Compound  Space group  System  Theory  Remark  Formation enthalpy [eV atom⁻¹]
Ca3Mg2Ga  Cmmm  -  HSE06  doubtful: it includes the strain energy of another functional's geometry  -0.19
Sr2AlGeAs  P21/m  -  PBEsol  -  -0.69
Cs2Ga2P2O  C2/m  -  SevenNet-l3i5 (machine-learned potential)  -  -0.79
SnGeSSe3  P3m1  -  rVV10  doubtful: it relaxed to a cell whose proportions differ from the given one's by over 8%  -0.21
InAlTe2  R3m  -  LDA  doubtful: it includes the strain energy of another functional's geometry  -0.28
Ba2SnBi2  Immm  -  PBEsol  -  -0.76
Mg2Hf2Pt4Sb3As  C2  -  PBEsol  -  -0.84
Mg6La2Ge3  P-62m  -  r2SCAN+SOC  doubtful: it includes the strain energy of another functional's geometry  -0.49
Hg2Mg5CdTe8  Pm  -  PET-OMat-S (machine-learned potential)  -  -0.64
CsRbBr2F2  I4mm  -  PBEsol  -  -1.90
BaNiRuGe2  I-4m2  -  LDA  doubtful: it includes the strain energy of another functional's geometry  -0.46
Hg2ZnCd3S2Se4  P1  -  SG4  -  -0.43
Sr8BiSb2AsBr4  Pm  -  PBEsol  -  -1.52
Ta2W4CN5  P3m1  -  HSE06  doubtful: it includes the strain energy of another functional's geometry  -0.49
ScSnGe2  Cmcm  -  PET-MAD-S 1.6 (machine-learned potential)  -  -0.19
TiRuTaVO8  Imm2  -  LDA  doubtful: it includes the strain energy of another functional's geometry  -2.75
SrMg2I6  C2/m  isolated sheet, 1-layer slab  rev-vdW-DF2  -  -1.52
Sr3AlO  Pm-3m  -  r2SCAN  -  -1.27
Ni8ZnHg5Ge2  Amm2  -  r2SCAN  -  0.14
PtAs  P63/mmc  -  r2SCAN  -  -0.27
SrIrIn2Ga2  Pmma  -  r2SCAN  -  -0.55
TaW2SnS8  Cm  isolated sheet, 1-layer slab  mBEEF  doubtful: it includes the strain energy of another functional's geometry  -0.59
Zr3RuO  Cmcm  -  r2SCAN  -  -1.44
In3Al3P2As4  C222  -  optB88-vdW  doubtful: it includes the strain energy of another functional's geometry  -0.41
MoWPd2Pt2  Pmm2  -  r2SCAN  -  -0.24
Ti3Pd4Sb4  I-42m  -  HSE06  -  -0.76
Sr4SnS5  I4/m  -  PBEsol  -  -1.85
Al5N3As2  C2  -  r2SCAN+D3(BJ)  doubtful: it includes the strain energy of another functional's geometry  -0.95
SrAu5Zn  I-4m2  -  HSE06  doubtful: it includes the strain energy of another functional's geometry  -0.41
Cd2Zn2S3Se  Cm  -  MACE-MPA-0 (machine-learned potential)  -  -0.70
La6CN2O3  C2/m  -  r2SCAN+D3(BJ)-ATM  -  -2.19
Zn2PSb3  Cmc21  -  PET-OMAD-S (machine-learned potential)  -  0.07